Simulation summary

| Formula | Space group | Theory | Result |
|---|---|---|---|
| Sr6MnIn(BO3)6 | P-1, No. 2 | r²SCAN+U | field gradient Vzz (Mn) -6.08 ×10²¹ V/m²; field gradient's asymmetry (Mn) 0.17; quadrupole coupling size (Mn) 48.5 MHz; highest NQR line (Mn) 14.5 MHz; field gradient Vzz (In) 3.96 ×10²¹ V/m²; field gradient's asymmetry (In) 0.95 |
| C11H12N2O3S | P-1 | r²SCAN+rVV10 | field gradient Vzz (S) 20.8 ×10²¹ V/m²; field gradient's asymmetry (S) 0.70; quadrupole coupling size (S) 34.9 MHz; highest NQR line (S) 18.8 MHz |
| CrFeRh6 intermetallic | P4/mmm, No. 123 | r2SCAN | field gradient Vzz (Cr) -0.21 ×10²¹ V/m²; field gradient's asymmetry (Cr) 0.00; quadrupole coupling size (Cr) 0.767 MHz; highest NQR line (Cr) 0.383 MHz; field gradient Vzz (Fe) -1.21 ×10²¹ V/m²; field gradient's asymmetry (Fe) 0.00 |
| strontium iron fluoride SrFeF6 | P-1, No. 2 | r²SCAN+U | field gradient Vzz (Sr) -5.31 ×10²¹ V/m²; field gradient's asymmetry (Sr) 0.35; quadrupole coupling size (Sr) 39.2 MHz; highest NQR line (Sr) 6.46 MHz; field gradient Vzz (Fe) 6.57 ×10²¹ V/m²; field gradient's asymmetry (Fe) 0.81 |
| C18H13Cl2NO2 | P-1, No. 2 | r²SCAN+rVV10 | field gradient Vzz (N) -9.00 ×10²¹ V/m²; field gradient's asymmetry (N) 0.09; quadrupole coupling size (N) 4.45 MHz; highest NQR line (N) 3.43 MHz |
| Pd9Al2Sn intermetallic | P4/mmm, No. 123 | r2SCAN | field gradient Vzz (Al) -0.06 ×10²¹ V/m²; field gradient's asymmetry (Al) 0.00; quadrupole coupling size (Al) 0.201 MHz; highest NQR line (Al) 0.060 MHz; field gradient Vzz (Sn) 1.65 ×10²¹ V/m²; field gradient's asymmetry (Sn) 0.00 |
| SrCu2Te2 | P-3m1 | r²SCAN+rVV10 | field gradient Vzz (Sr) -0.65 ×10²¹ V/m²; field gradient's asymmetry (Sr) 0.00; quadrupole coupling size (Sr) 4.82 MHz; highest NQR line (Sr) 0.804 MHz; field gradient Vzz (Cu) 1.23 ×10²¹ V/m²; field gradient's asymmetry (Cu) 0.00 |
| lanthanum titanium fluoride LaTiF7 | P21/c, No. 14 | r2SCAN | field gradient Vzz (La) -9.51 ×10²¹ V/m²; field gradient's asymmetry (La) 0.74; quadrupole coupling size (La) 47.4 MHz; highest NQR line (La) 9.57 MHz; field gradient Vzz (Ti) -0.46 ×10²¹ V/m²; field gradient's asymmetry (Ti) 0.53 |
| CrGeOS | Cm, No. 8 | r2SCAN | field gradient Vzz (S) -6.32 ×10²¹ V/m²; field gradient's asymmetry (S) 0.68; quadrupole coupling size (S) 10.6 MHz; highest NQR line (S) 5.69 MHz |
| Ca2NH | Fd-3m | r2SCAN | field gradient Vzz (Ca) 2.85 ×10²¹ V/m²; field gradient's asymmetry (Ca) 0.00; quadrupole coupling size (Ca) 2.81 MHz; highest NQR line (Ca) 0.603 MHz; field gradient Vzz (N) -1.11 ×10²¹ V/m²; field gradient's asymmetry (N) 0.00 |
| Y3Rh7Zn2 intermetallic | R-3m, No. 166 | r2SCAN | field gradient Vzz (Zn) -7.57 ×10²¹ V/m²; field gradient's asymmetry (Zn) 0.00; quadrupole coupling size (Zn) 22.3 MHz; highest NQR line (Zn) 6.70 MHz |
| FrTl2IF2 | P21/m, No. 11 | r²SCAN+rVV10 | field gradient Vzz (F) 3.57 ×10²¹ V/m²; field gradient's asymmetry (F) 0.53 |
| sodium manganese iron sulfide NaMnFeS3 | P21/m, No. 11 | r2SCAN | field gradient Vzz (Na) 0.78 ×10²¹ V/m²; field gradient's asymmetry (Na) 0.71; quadrupole coupling size (Na) 1.97 MHz; highest NQR line (Na) 1.06 MHz; field gradient Vzz (Mn) 1.21 ×10²¹ V/m²; field gradient's asymmetry (Mn) 0.55 |
| Sr2LuCrO6 | C2/m | r²SCAN+U | field gradient Vzz (Sr) -1.96 ×10²¹ V/m²; field gradient's asymmetry (Sr) 0.59; quadrupole coupling size (Sr) 14.4 MHz; highest NQR line (Sr) 2.33 MHz; field gradient Vzz (Lu) 6.23 ×10²¹ V/m²; field gradient's asymmetry (Lu) 0.81 |
| calcium titanium nitride CaTi2N3 | Immm, No. 71 | r2SCAN | field gradient Vzz (Ca) 1.28 ×10²¹ V/m²; field gradient's asymmetry (Ca) 0.60; quadrupole coupling size (Ca) 1.27 MHz; highest NQR line (Ca) 0.261 MHz; field gradient Vzz (Ti) 2.47 ×10²¹ V/m²; field gradient's asymmetry (Ti) 0.30 |
| strontium gallium phosphide Sr4GaP | Cmmm, No. 65 | r2SCAN | field gradient Vzz (Ga) 4.45 ×10²¹ V/m²; field gradient's asymmetry (Ga) 0.23; quadrupole coupling size (Ga) 18.4 MHz; highest NQR line (Ga) 9.27 MHz |